Computed values

LaSi on top of Ge(001) by DFT (r2SCAN) -> interface energy -0.271 J/m²
VGe2 on top of Si(110) by DFT (r2SCAN) -> interface energy 0.806 J/m²
Sc on top of Ga2AsSb(001) by DFT (r2SCAN) -> interface energy -3.53 J/m²
Y3Si5 on top of GaP(001) by DFT (r2SCAN) -> interface energy 0.263 J/m²
Cu on InGaAs2(001) by DFT (r2SCAN) -> interface energy 1.02 J/m²
Ru on top of Ga2AsP(110) by DFT (r2SCAN) -> interface energy 1.34 J/m²
Cu on top of InGaP2(110) by DFT (r2SCAN) -> interface energy 1.00 J/m²
PdGe on top of Si(001) by DFT (r2SCAN) -> interface energy 0.534 J/m²